Compound; Theory; Ir Hirshfeld charge (first reactant) [e]; Length of the reacting I–H bond in the second reactant [angstrom]; MBO of the reacting I–H bond in reactant 2; Hirshfeld charge of the iodine atom in the second reactant [e]
gas-phase HI activation by IrH(CO)₃ through oxidative addition to yield IrH₂I(CO)₃; ωB97X-D3(BJ); -0.10; 1.61; 0.99; -0.06